Q: What does r²SCAN give for orthorhombic Ba2MgTe3 (#62)?
A: The E_f is -1.76 eV atom⁻¹.

Task: estimate the r²SCAN result for cubic Ta2Ru6B (#225).
Answer: E_f -0.37 eV atom⁻¹

Q: What does r2SCAN+rVV10 give for rhombohedral Na2Zr(OH)6 (#148)?
A: The E_f is -1.78 eV atom⁻¹.

Q: What does r2SCAN+rVV10 give for rhombohedral Cu3TaTeS3 (#160)?
A: The E_f is -0.60 eV atom⁻¹.

Q: What does r²SCAN give for tetragonal Zr5BN4 (#87)?
A: The E_f is -1.72 eV atom⁻¹.

Q: What does r²SCAN give for Sc2SnSb (Cmcm)?
A: The E_f is -0.89 eV atom⁻¹.

Q: What does r²SCAN give for rhombohedral Pr6MoO12 (#148)?
A: The E_f is -3.32 eV atom⁻¹.

Task: estimate the r²SCAN result for triclinic Y4Ti3O12 (#2).
Answer: E_f -3.65 eV atom⁻¹

Q: What does r²SCAN give for HoPd5As (P4/mmm)?
A: The E_f is -0.77 eV atom⁻¹.

Q: What does r²SCAN give for monoclinic Ho2C2Te (#12)?
A: The E_f is -0.93 eV atom⁻¹.

Q: What does r²SCAN give for HfZrO4 (P21/c)?
A: The E_f is -3.72 eV atom⁻¹.

Task: estimate the r²SCAN result for MgAuGa (P-62m).
Answer: E_f -0.45 eV atom⁻¹